formula & space group & system & method & remark & result \\
\hline
cubic Mo & Im$\bar{3}$m, no. 229 & free-standing (110) nanofilm (thickness 4.91 nm), thickness of 22 atomic planes & PBEsol on rescaled r2SCAN geometries & not checked against measurements & excess energy over the bulk crystal (0 K) 0.124 eV/atom; excess energy per nominal surface area (0 K) 3.15 J/m² \\
orthorhombic ZrSi$_2$ & Cmcm, no. 63 & free-standing (010) nanofilm (thickness 4.71 nm), 31-atomic-layer slab, Si-terminated on both sides, unrelaxed spacing of 2.14 Å to the subsurface Zr layer & RPBE on rescaled r2SCAN geometries & not checked against measurements & excess energy over the bulk crystal (0 K, surplus atoms referred to diamond Si) 0.078 eV/atom; excess energy per nominal surface area (0 K, surplus atoms referred to diamond Si) 1.74 J/m² \\